DFT results

Within r2SCAN, a Zn atom (bonded to 5 O; 3.78 Å from the defect) at an O vacancy (charge 0; the missing O was bonded to 3 In and 1 Ga; nearest metals Ga at 1.8 Å, In at 2.0 Å, In at 2.3 Å, In at 2.6 Å and Ga at 3.6 Å) in amorphous InGaZnO<sub>4</sub> (remark: such values missed their lab check; a learned potential made the glass; it may ionize in a larger cell; the sign means little, as η is near 1) is found to have a quadrupole coupling C_Q of ⁶⁷Zn of -13.6 MHz and a field-gradient asymmetry η of 0.92.